First-principles data

Na3BiPu2S6 (C2/m)
functional: DFT-r2SCAN
avg. Bader charge (Na): 0.87 e
avg. Bader charge (Bi): 1.38 e
avg. Bader charge (Pu): 1.82 e
avg. Bader charge (S): -1.27 e

AgTe3Ti (P2_1/m)
functional: r²SCAN+rVV10
avg. Bader charge (Ag): 0.14 e
avg. Bader charge (Ti): 1.48 e
avg. Bader charge (Te): -0.54 e

Co2SiV (Fm-3m)
functional: DFT-r2SCAN
avg. Bader charge (Co): -0.48 e
avg. Bader charge (V): 1.08 e
avg. Bader charge (Si): -0.12 e

Ga2Pd3Y3 (Cmcm)
functional: DFT-r2SCAN
avg. Bader charge (Y): 1.66 e
avg. Bader charge (Pd): -1.45 e
avg. Bader charge (Ga): -0.32 e